## Pr4Ga2O9 (space group P21/c), interstitial Ga, in the growth that favours it most
r2SCAN with HSE06 band edges results
remark: further charges may be stable
formation energy (charge +3, Fermi level at VBM): -7.70 eV
formation energy (charge +2, Fermi level at VBM): -4.72 eV
formation energy (charge +1, Fermi level at VBM): -2.20 eV

## Sr$_{3}$CuFe$_{2}$O$_{8}$(1 0 0) slab (space group Pmmm, no. 47), CuFe$_{2}$O$_{6}$-terminated, with Sr$_{3}$O$_{2}$ beneath
DFT-r2SCAN results
E$_{vac}$ − E$_{F}$: 6.1 eV

## wurtzite ZnO (space group P63mc), Sn on Zn's site next to interstitial H
DFT-HSE06 results
remark: Sn_Zn–H_i(+3) is lower with its parts further apart
pair binding energy (energy cost of separating the pair) for Sn$_{Zn}^{2+}$ + H$_{i}^{+}$ -> (Sn$_{Zn}$-H$_{i}$)$^{3+}$: -1.01 eV

## orthorhombic As$_{2}$O$_{5}$, F$_{O}$, position 4a, x/a = 0.1, y/b = 0.32, z/c = 0.54
r2SCAN with HSE06 band edges results
remark: further charges may be stable
number of unpaired electrons in the +1 charge state: 0.00
number of unpaired electrons in the 0 charge state: 1